amorphous GaZnO_x (Ga/Zn = 2/1), O atom (neighbours Ga at 1.83 Å (which has 3 O), Zn at 1.90 Å (4 O), Zn at 1.97 Å (4 O); 1.8 Å from the defect) at an O vacancy with one H 3.5 Å away (charge -1; as H on metal; the missing O was bonded to 2 Ga and 1 Zn; the metals nearest to the vacant site are Ga at 1.3 Å, Ga at 1.8 Å, Zn at 2.1 Å, Ga at 3.2 Å and Ga at 3.5 Å) by r²SCAN (remark: such values missed their lab check; a learned potential made the glass; metals trap two of the electrons) → oxygen-17 quadrupolar coupling C_Q 3.84 MHz, quadrupole asymmetry parameter η 0.24
amorphous InGaO_x (In/Ga = 2/1), O atom (bonded to 3 In and 1 Ga; 3.17 Å from the defect) at interstitial H (charge +1; as a hydroxyl; nearest metals In at 2.6 Å, Ga at 2.6 Å, In at 2.7 Å, In at 2.8 Å and In at 3.5 Å) by LAK on r2SCAN geometries (remark: such values missed their lab check; a learned potential made the glass; the sign means little, as η is near 1) → oxygen-17 quadrupolar coupling C_Q -2.00 MHz
amorphous GaZnO_x (Ga/Zn = 5/1), O atom (bonded to 3 Ga; 2.89 Å from the defect) at an O vacancy holding one H (charge -1; as H on metal; the missing O was bonded to 2 Ga and 1 Zn; nearest metals Ga at 1.6 Å, Ga at 1.6 Å, Zn at 2.3 Å, Ga at 2.9 Å and Ga at 3.1 Å) by r²SCAN (remark: such values missed their lab check; a learned potential made the glass; metals trap two of the electrons) → oxygen-17 quadrupolar coupling C_Q 6.21 MHz, quadrupole asymmetry parameter η 0.13
amorphous In-Ga-Zn-O (In:Ga:Zn = 2:3:1), O atom (bonded to 3 Ga at 1.90 to 1.94 Å), defect-free, quenched sample 8 by r²SCAN (remark: such values missed their lab check; a learned potential made the glass) → oxygen-17 quadrupolar coupling C_Q 4.82 MHz, quadrupole asymmetry parameter η 0.49
amorphous In-Ga-Zn-O (In:Ga:Zn = 2:1:1), O atom (bonded to 1 In, 1 Ga and 1 Zn; to 1 In, 1 Ga and 2 Zn without the defect; 2.72 Å from the defect) at interstitial H (charge +1; as a hydroxyl; nearest metals Zn at 2.5 Å, In at 2.5 Å, Ga at 2.7 Å, In at 2.7 Å and In at 2.9 Å) by LAK on r2SCAN geometries (remark: such values missed their lab check; a learned potential made the glass; includes a lasting rearrangement of the glass) → oxygen-17 quadrupolar coupling C_Q 5.40 MHz
amorphous InZnO_x (In/Zn = 1/3), O atom (bonded to 1 In and 3 Zn; 3.40 Å from the defect) at an O vacancy holding one H (charge -1; as H on metal; the missing O was bonded to 1 In and 3 Zn; nearest metals Zn at 1.9 Å, Zn at 2.1 Å, Zn at 2.1 Å, In at 2.2 Å and Zn at 3.1 Å) by LAK on r2SCAN geometries (remark: such values missed their lab check; a learned potential made the glass; it may ionize in a larger cell; metals trap two of the electrons, and in HSE06 such forms are almost never as stable as charge +1; the sign means little, as η is near 1) → oxygen-17 quadrupolar coupling C_Q 1.85 MHz
amorphous form of Ga2O3, O atom (bonded to 3 Ga at 1.84 to 2.06 Å), defect-free, quenched sample 7 by HSE06 on r2SCAN geometries (remark: such values missed their lab check; a learned potential made the glass) → oxygen-17 quadrupolar coupling C_Q 5.22 MHz
amorphous In-Ga-Zn-O (In:Ga:Zn = 10:1:1), O atom (bonded to 2 In, 1 Ga and 1 Zn at 1.89 to 2.42 Å), defect-free, quenched sample 6 by HSE06 on r2SCAN geometries (remark: such values missed their lab check; a learned potential made the glass) → oxygen-17 quadrupolar coupling C_Q 4.20 MHz
amorphous In-Ga-Zn-O (In:Ga:Zn = 5:1:3), O atom (bonded to 1 Ga and 2 Zn at 1.89 to 1.95 Å), defect-free, quenched sample 6 by r²SCAN (remark: such values missed their lab check; a learned potential made the glass) → oxygen-17 quadrupolar coupling C_Q 4.11 MHz, quadrupole asymmetry parameter η 0.30
amorphous InZnO_x (In/Zn = 1/5), O atom (bonded to 1 In and 3 Zn at 1.88 to 2.15 Å), defect-free, quenched sample 6 by r²SCAN (remark: such values missed their lab check; a learned potential made the glass) → oxygen-17 quadrupolar coupling C_Q 2.26 MHz, quadrupole asymmetry parameter η 0.87
amorphous InGaO_x (In/Ga = 1/1), O atom (bonded to 1 In and 2 Ga; 2.84 Å from the defect) at an O vacancy holding one H (charge -1; as H on metal; the missing O was bonded to 3 In and 1 Ga; nearest metals Ga at 1.7 Å, In at 2.0 Å, In at 2.4 Å, In at 2.7 Å and In at 2.9 Å) by HSE06 on r2SCAN geometries (remark: such values missed their lab check; a learned potential made the glass; the structure isn't a minimum in HSE06; it may ionize in a larger cell; metals trap two of the electrons, and in HSE06 such forms are almost never as stable as charge +1) → oxygen-17 quadrupolar coupling C_Q 4.41 MHz
amorphous GaZnO_x (Ga/Zn = 1/5), O atom (bonded to 2 Ga and 2 Zn at 1.86 to 2.30 Å), defect-free, quenched sample 7 by r²SCAN (remark: such values missed their lab check; a learned potential made the glass) → oxygen-17 quadrupolar coupling C_Q -3.49 MHz, quadrupole asymmetry parameter η 0.69
amorphous In-Ga-Zn-O (In:Ga:Zn = 5:1:6), O atom (neighbours Zn at 1.89 Å (which has 4 O), Ga at 1.95 Å (5 O), In at 2.14 Å (5 O); 2.35 Å from the defect) at interstitial H (charge -1; as H on metal; nearest metals Zn at 1.6 Å, In at 2.0 Å, Zn at 2.4 Å, Zn at 2.6 Å and Zn at 3.2 Å) by LAK on r2SCAN geometries (remark: such values missed their lab check; a learned potential made the glass; usually not the lowest form at this charge; includes a lasting rearrangement of the glass) → oxygen-17 quadrupolar coupling C_Q 3.77 MHz, quadrupole asymmetry parameter η 0.64
amorphous In-Ga-Zn-O (In:Ga:Zn = 1:1:2), O atom (bonded to 2 Ga and 1 Zn; 3.74 Å from the defect) at interstitial H (charge -1; as H on metal; nearest metals Ga at 1.6 Å, In at 2.2 Å, Zn at 2.6 Å, Zn at 2.7 Å and Ga at 3.6 Å) by r²SCAN (remark: such values missed their lab check; a learned potential made the glass; usually not the lowest form at this charge; includes a lasting rearrangement of the glass) → oxygen-17 quadrupolar coupling C_Q 4.09 MHz, quadrupole asymmetry parameter η 0.26
amorphous form of In2O3, O atom (bonded to 4 In; 3.55 Å from the defect) at an O vacancy holding two H (charge +2; as one H on metal and a hydroxyl; the missing O was bonded to 4 In; nearest metals In at 2.1 Å, In at 2.1 Å, In at 2.4 Å, In at 2.6 Å and In at 3.5 Å) by r²SCAN (remark: such values missed their lab check; a learned potential made the glass) → oxygen-17 quadrupolar coupling C_Q 1.90 MHz, quadrupole asymmetry parameter η 0.83
amorphous In-Ga-Zn-O (In:Ga:Zn = 3:2:1), O atom (bonded to 2 In and 1 Ga; 1.71 Å from the defect) at interstitial H (charge -1; as a hydroxyl; nearest metals In at 2.5 Å, In at 2.6 Å, Ga at 2.6 Å, In at 2.6 Å and In at 2.8 Å) by LAK on r2SCAN geometries (remark: such values missed their lab check; a learned potential made the glass; it may ionize in a larger cell; metals trap two of the electrons, and in HSE06 such forms are almost never as stable as charge +1) → oxygen-17 quadrupolar coupling C_Q 4.40 MHz
amorphous In-Ga-Zn oxide (In:Ga:Zn = 1:3:6), O atom (bonded to 2 Ga and 1 Zn; 3.45 Å from the defect) at an O vacancy (charge +2; the missing O was bonded to 1 In and 3 Zn; nearest metals Zn at 2.2 Å, Zn at 2.2 Å, Zn at 2.3 Å, In at 2.4 Å and Zn at 3.0 Å) by HSE06 on r2SCAN geometries (remark: such values missed their lab check; a learned potential made the glass; includes a lasting rearrangement of the glass; the sign means little, as η is near 1) → oxygen-17 quadrupolar coupling C_Q 5.55 MHz
amorphous In-Ga-Zn-O (In:Ga:Zn = 1:4:1), O atom (bonded to 1 In and 2 Ga; 3.55 Å from the defect) at an O vacancy (charge 0; the missing O was bonded to 1 In, 1 Ga and 1 Zn; nearest metals Ga at 1.5 Å, In at 1.8 Å, Zn at 2.5 Å, Ga at 3.3 Å and Ga at 3.5 Å) by LAK on r2SCAN geometries (remark: such values missed their lab check; a learned potential made the glass) → oxygen-17 quadrupolar coupling C_Q 4.57 MHz
amorphous InGaO_x (In/Ga = 1/5), O atom (bonded to 3 Ga; 3.64 Å from the defect) at interstitial H (charge +1; as a hydroxyl; nearest metals Ga at 2.3 Å, Ga at 2.5 Å, Ga at 2.6 Å, Ga at 3.0 Å and Ga at 3.2 Å) by r²SCAN (remark: such values missed their lab check; a learned potential made the glass) → oxygen-17 quadrupolar coupling C_Q 6.12 MHz, quadrupole asymmetry parameter η 0.25
amorphous In-Ga-Zn-O (In:Ga:Zn = 2:1:2), O atom (bonded to 1 Ga and 3 Zn; 2.77 Å from the defect) at an O vacancy holding one H (charge -1; as H on metal; the missing O was bonded to 1 In, 1 Ga and 1 Zn; nearest metals Ga at 1.8 Å, Zn at 1.9 Å, Zn at 2.5 Å, In at 2.7 Å and Ga at 3.6 Å) by LAK on r2SCAN geometries (remark: such values missed their lab check; a learned potential made the glass; it may ionize in a larger cell; metals trap two of the electrons, and in HSE06 such forms are almost never as stable as charge +1) → oxygen-17 quadrupolar coupling C_Q -3.48 MHz
amorphous In-Ga-Zn oxide (In:Ga:Zn = 3:1:1), O atom (bonded to 1 In and 2 Ga; 3.02 Å from the defect) at an O vacancy with one H 2.9 Å away (charge -1; as H on metal; the missing O was bonded to 2 In, 1 Ga and 1 Zn; the metals nearest to the vacant site are In at 1.4 Å, Ga at 1.7 Å, In at 2.5 Å, Zn at 2.5 Å and In at 3.6 Å) by r²SCAN (remark: such values missed their lab check; a learned potential made the glass; metals trap two of the electrons, and in HSE06 such forms are almost never as stable as charge +1) → oxygen-17 quadrupolar coupling C_Q 4.98 MHz, quadrupole asymmetry parameter η 0.36
amorphous InGaO_x (In/Ga = 1/2), O atom (bonded to 1 In and 2 Ga; 3.47 Å from the defect) at an O vacancy (charge +2; the missing O was bonded to 2 In and 1 Ga; nearest metals In at 2.1 Å, Ga at 2.2 Å, In at 2.5 Å, In at 2.9 Å and In at 3.1 Å) by HSE06 on r2SCAN geometries (remark: such values missed their lab check; a learned potential made the glass; includes a lasting rearrangement of the glass) → oxygen-17 quadrupolar coupling C_Q 6.62 MHz
amorphous GaZnO_x (Ga/Zn = 1/2), O atom (bonded to 1 Ga and 3 Zn at 1.91 to 2.05 Å), defect-free, quenched sample 7 by HSE06 on r2SCAN geometries (remark: such values missed their lab check; a learned potential made the glass) → oxygen-17 quadrupolar coupling C_Q -1.25 MHz
amorphous In-Ga-Zn-O (In:Ga:Zn = 4:1:1), O atom (bonded to 1 In, 1 Ga and 1 Zn; 3.35 Å from the defect) at an O vacancy holding one H (charge +1; as H on metal; the missing O was bonded to 3 In and 1 Zn; nearest metals In at 2.2 Å, In at 2.3 Å, Zn at 2.5 Å, In at 2.6 Å and Ga at 3.3 Å) by LAK on r2SCAN geometries (remark: such values missed their lab check; a learned potential made the glass) → oxygen-17 quadrupolar coupling C_Q 4.24 MHz